Calculated properties

- B1 Fe1 Mo1 (Pnma, no. 62): r2SCAN meta-GGA E_form -0.3 eV/atom
- Nb2CBi2 (R-3m): r2SCAN+rVV10 E_form -0.3 eV/atom